First-principles data

[PBEsol (partly with r2SCAN force constants) + T-matrix and Boltzmann transport] 3C-carborundum, zirconium dopant on a carbon site (Zr_{C}), charge +2, Zr relaxed off the site, like an interstitial beside a vacancy, no free-carrier scattering, 1e20 defects/cm³ (remark: the same calculation in r2SCAN missed its lab check on dopants that give free carriers; may not be converged in the phonon mesh; from a small supercell, whose images affect the defect strongly): lattice thermal conductivity at 300 K (with only the defect's mass change) = 199 W/(m K)